First-principles data

* LiPd2AsO4 (space group P4/nmm): PBE calculated band gap 0.62 eV
* MgSn3O4 (space group I4mm), sheet, 2 layers: r²SCAN+D3(BJ) cleavage energy 0.49 J/m²